Calculated properties

Within TASK, V_O near the a-Al2O3/a-InGa3Zn2O8 interface (layer: amorphous Al2O3, distance from interface 2: 4.0 Å, bonded atoms: 3 Al) (remark: one site in one model; shallow levels aren't counted; the defect moves or rebonds away from this site; a lower structure may be missing) is found to have a stable charge across the gap of amorphous InGa3Zn2O8 of 2 e.